Computed values

compound & case & method & remark & result \\
\hline
bare (100) face of TiN & reaction SiMe2(NMe2)2 → SiMe2(NMe2)* + NMe2* (SiMe2(NMe2)2 = bis(dimethylamino)dimethylsilane), surface cell area 1.16 nm² & r²SCAN+rVV10 & - & Bader charge of the reacting Si atom at the transition state 2.95 e; Bader charge of the reacting N atom at the transition state -1.23 e \\
SiO2(101) surface (α-cristobalite) bearing 4.9 OH/nm² as single silanols & reaction O-SiMe3* + H2O → O-H* + SiMe3(OH) (inhibitor's displacement; following O-H* + SiMe3(NMe2) → O-SiMe3* + HNMe2; the grafted Si is bonded to one O of the surface), 1.63 nm² supercell & r²SCAN+rVV10 & - & Bader charge of the reacting Si atom at the transition state 3.01 e; Bader charge of the reacting H atom at the transition state 0.65 e \\
amorphous Al2O3 surface with an OH density of 7.2 nm⁻² & reaction O-[C3H9Si]* + MoO2Cl2 → O-MoOCl2(O[C3H9Si])* at a full inhibitor layer of (dimethylamino)trimethylsilane (bound by SiMe3(NMe2) + H* → SiC3H9* + C2H7N; 2.7 per nm²), surface cell area 1.11 nm² & r²SCAN+rVV10 & one patch of a glass that a learned potential made; the slab has a lower form & Bader charge of the reacting Si atom at the transition state 3.00 e; Bader charge of the reacting Mo atom at the transition state 2.58 e \\
β-Si3N4(0001) with 6.0 × 10¹⁴ NH2/cm² and 6.0 × 10¹⁴ NH/cm² & etch step (*N)2(*NH)SiCl + HF(g) → (*N)2SiClF···*NH2 (HF adding across the Si-N back bond (to *NH)), cell area 1.50 nm² & r²SCAN+rVV10 & charges from the smooth valence density & Bader charge of the reacting Si atom at the transition state 3.04 e; Bader charge of the reacting N atom at the transition state -1.91 e; Bader charge of the reacting F atom at the transition state -0.82 e; Bader charge of the reacting H atom at the transition state 0.57 e \\
amorphous InGaZnO4 surface with an OH density of 6.9 nm⁻² & reaction O-SiH3* + H2O → O-SiH2(OH)* + H2 (co-reactant's ligand exchange; following O-H* + SiH3(NiPr2) → O-SiH3* + HNiPr2; the grafted Si is bonded to one O of the surface), 1.16 nm² supercell & r²SCAN+rVV10 & one patch of a glass that a learned potential made & Bader charge of the reacting Si atom at the transition state 3.05 e \\
4H-SiC(000-1) with bilayer-height steps and H termination away from the reaction site & reaction PH3(g) → PH2* + H* (dissociative adsorption; PH2 goes to the Si atom and H to the C atom) at an atom of a step's edge and the lower terrace's nearest (bare Si and bare C), 2.62 nm² supercell & r²SCAN+rVV10 & - & Bader charge of the reacting Si atom at the transition state 2.80 e; Bader charge of the reacting C atom at the transition state -2.76 e; Bader charge of the reacting P atom at the transition state 1.38 e; Bader charge of the reacting H atom at the transition state -0.39 e \\
bare (010) surface plane of NiSi (Pnma indexing, shortest cell edge along b) & reaction RuO4 → RuO3* + O*, surface cell area 1.13 nm² & r²SCAN+rVV10 & a structure isn't fully relaxed; other bonds change too; the slab has a lower form & Bader charge of the reacting Si atom at the transition state 2.04 e; Bader charge of the reacting Ru atom at the transition state 0.43 e; Bader charge of the reacting O atom at the transition state -1.42 e \\
bare Au(111) facet & reaction SiMe3(NMe2) → SiMe3* + NMe2* (dissociative adsorption), 1.16 nm² supercell & r²SCAN+rVV10 & - & Bader charge of the reacting Si atom at the transition state 2.60 e; Bader charge of the reacting N atom at the transition state -1.00 e \\